DFT results

Formula	Symmetry	System	Method	Remark	Result
Ca₂GeO₄	Pnma	-	perturbation theory (r2SCAN)	-	electronic permittivity, as AMSET was given it 3.0
PbPr₂Se₄	I4̄2d	-	r2SCAN, of the electrons alone, at long wavelengths	-	birefringence 0.069; refractive index 3.196
MgGa₂SiN₄	Pmn2₁	-	HSE06	-	complexity factor of the electrons in HSE06 1; electron mass in HSE06, in the lightest direction 0.27 mₑ; electron mass in HSE06, in the heaviest direction 0.30 mₑ; least vertical distance from the electrons' band to the next, near its edge, in HSE06 2.03 eV; assured complexity factor of the electrons in HSE06 1; assured density-of-states mass of the electrons in HSE06 0.28 mₑ
Y2Ir2Sn	Immm	-	r2SCAN+rVV10, from the Fermi surface	-	mean plasma frequency 3.92 eV
Nb₈TlC₄	C2/m	-	r²SCAN	-	volume 15 Å³/atom
ordered MgSe₀.₂S₀.₈	I4/mmm	-	DD-r2SCANH with spin-orbit coupling	-	calculated band gap 4.3 eV
MoPd₇(116)	I4/mmm	-	r²SCAN	-	work function 4.9 eV
TaCoP	Pnma	-	r²SCAN	-	shear modulus 135 GPa; Young's modulus 346 GPa
ordered Ga₀.₅Al₀.₅Sb	R3m	-	a fit to the RPA's screening (on r2SCAN's bands)	-	inverse range of the screening 1.14 Å⁻¹
Bi₂OTe₂	P4/nmm	-	G0W0 with spin-orbit coupling	-	calculated band gap 0.5 eV
Mg2SeS	P-4m2	temperature: 300	PBEsol	-	lattice thermal conductivity in its best direction at 300 K by the Boltzmann equation in PBEsol 16.10 W/(m K); mean lattice thermal conductivity with one isotope of each element at 300 K by the Boltzmann equation in PBEsol 15.84 W/(m K); share of the heat-carrying phonons' scattering that is by four-phonon collisions at 300 K by the Boltzmann equation in PBEsol 13.1 %; free path beyond which half of the heat is carried at 300 K by the Boltzmann equation in PBEsol 81.2 nm; lattice thermal conductivity along a at 300 K by the Boltzmann equation in PBEsol 16.10 W/(m K); lattice thermal conductivity along b at 300 K by the Boltzmann equation in PBEsol 16.10 W/(m K)
RbK₂GdV₂O₈	P3̄m1	-	r2SCAN+U	the magnetic order is undecided	largest atomic moment 6.85 μB; magnetisation 0.34 T; lead of parallel spins over the best other order 0.0 meV per magnetic atom